Simulation summary

With TM, we obtain for D022 vanadium trialuminide a DOS near E_F (about ±0.2 eV) of 0.234 states/eV per atom and an average Fermi velocity of 1.998 10⁵ m/s.
Calculations on diplatinum silicide (Pt2Si) (#139) (+2.4% biaxial strain in the (100) plane, other dimensions held) with HSE12 yield a DOS near E_F (about ±0.2 eV) of 0.196 states/eV per atom, an average Fermi velocity of 13.39 10⁵ m/s, an E_strain of 26.08 meV atom⁻¹ and a direction-averaged in-plane stress σ_ip (positive for tension) of 10.46 GPa.
With PBEsol+SOC, we obtain for CrRh intermetallic (#51) a DOS near E_F (about ±0.2 eV) of 1.002 states/eV per atom.
With r2SCAN, we obtain for AgZr2Al intermetallic (#123) (on the lattice of MgZr2Al) a DOS near E_F (about ±0.2 eV) of 0.932 states/eV per atom and an average Fermi velocity of 3.842 10⁵ m/s.